DFT results

When YZrAu6 [Pmm2, no. 25] is calculated with r2SCAN meta-GGA, the interband imaginary permittivity ε″ at 0.5 eV is 86, the interband imaginary permittivity ε″ at 0.75 eV is 56, the interband imaginary permittivity ε″ at 1 eV is 38, the interband imaginary permittivity ε″ at 1.25 eV is 23, the interband imaginary permittivity ε″ at 1.5 eV is 16 and the interband imaginary permittivity ε″ at 2 eV is 15.

When TaPd3Au [C2/m, no. 12] is calculated with r2SCAN meta-GGA, the interband imaginary permittivity ε″ at 0.5 eV is 56, the interband imaginary permittivity ε″ at 0.75 eV is 44, the interband imaginary permittivity ε″ at 1 eV is 32, the interband imaginary permittivity ε″ at 1.25 eV is 27, the interband imaginary permittivity ε″ at 1.5 eV is 30 and the interband imaginary permittivity ε″ at 2 eV is 29.

We ran r2SCAN meta-GGA on Sc4RuPd2Sn [R-3m] and found that its interband imaginary permittivity ε″ at 3 eV is 8.9 and its interband imaginary permittivity ε″ at 5 eV is 13.

When Y6Ru2Ag [Immm] is calculated with r2SCAN meta-GGA, the interband imaginary permittivity ε″ at 3 eV is 12 and the interband imaginary permittivity ε″ at 5 eV is 5.5.